Computed values

Calculations on SiTe2 (01-11) grown on LaCuO2 (01-12) with r2SCAN+rVV10 (remark: this method failed a lab check: work of separation) yield a work of interfacial separation of 0.546 J m⁻².
Calculations on I-42d CuInSe2(110) on P4mm BaTiO3(110) with r2SCAN+rVV10 yield a work of interfacial separation of 0.992 J m⁻², a minimum atom–atom distance between film and substrate of 1.98 Å and an interfacial dipole shift of 1.34 eV.
With r2SCAN+rVV10, we obtain for Cu2HgSiSe4 (010) grown on Ba2ZrO4 (001) a work of interfacial separation of 0.562 J m⁻², a minimum atom–atom distance between film and substrate of 1.85 Å and an interfacial dipole shift of 1.92 eV.
With r2SCAN+rVV10, we obtain for trigonal La2O3 (0001) grown on MgSb2O6 (001) a work of interfacial separation of 1.70 J m⁻², a minimum atom–atom distance between film and substrate of 1.95 Å and an interfacial dipole shift of -1.30 eV.
With r2SCAN+rVV10, we obtain for I4/mcm Mo5Ge3(110) on R-3m Bi(01-12), fit 2 a work of interfacial separation of 1.86 J m⁻², a minimum atom–atom distance between film and substrate of 2.84 Å and a contact potential difference of 0.401 eV.
Calculations on La2Si2O7 (001) grown on CdCN2 (01-12) with r2SCAN+rVV10 yield a work of interfacial separation of 0.811 J m⁻², a minimum atom–atom distance between film and substrate of 2.18 Å and an interfacial dipole shift of 0.296 eV.
Calculations on R-3m PdCoO2(0001) on Pmmn Cu3Sn(100) with r2SCAN+rVV10 yield a work of interfacial separation of 4.39 J m⁻², a minimum atom–atom distance between film and substrate of 2.60 Å and a contact potential difference of -0.0392 eV.
With r2SCAN+rVV10, we obtain for K2PdCl4 (001) grown on SiO2 (001) (P41212) a work of interfacial separation of 0.930 J m⁻², a minimum atom–atom distance between film and substrate of 2.12 Å and an interfacial dipole shift of -4.77 eV.
With r2SCAN+rVV10, we obtain for Pt (111) grown on RbLaO2 (10-14), lattice match 3 (remark: this method failed a lab check: work of separation) a work of interfacial separation of 1.06 J m⁻².
Calculations on Fm-3m Ag(111) on P21/c Sr2B2O5(001) with r2SCAN+rVV10 (remark: this method failed a lab check: work of separation) yield a work of interfacial separation of 0.615 J m⁻².
With r2SCAN+rVV10, we obtain for AuBr (001) grown on BaSnO3 (100) a work of interfacial separation of 0.399 J m⁻², a minimum atom–atom distance between film and substrate of 2.79 Å and an interfacial dipole shift of 1.24 eV.
Calculations on Al (111) bonded to S-ended 211 MAX-structured Ti2SC (0001) with r2SCAN+rVV10 yield a work of separation (WoS) of 1.62 J m⁻², a work of adhesion (capped at twice the metal surface energy) of 1.62 J m⁻², a contact angle θ of 55.1 degrees and a metal–substrate distance of 2.16 Å.
Calculations on Fm-3m Au(111) on Pm-3m Rb3AuO(110) with r2SCAN+rVV10 (remark: this method failed a lab check: work of separation) yield a work of interfacial separation of 0.646 J m⁻².
Calculations on RbI (110) grown on Ca2Al2O5 (010) with r2SCAN+rVV10 yield a work of interfacial separation of 0.625 J m⁻², a minimum atom–atom distance between film and substrate of 2.66 Å and an interfacial dipole shift of -1.37 eV.
With r2SCAN+rVV10, we obtain for BP (110) grown on InAs (110), lattice match 2 a work of interfacial separation of 1.07 J m⁻², a minimum atom–atom distance between film and substrate of 2.10 Å and an interfacial dipole shift of 0.846 eV.
With r2SCAN+rVV10, we obtain for Re (0001) grown on GeSb2Te4 (0001) (remark: this method failed a lab check: work of separation) a work of interfacial separation of 1.63 J m⁻².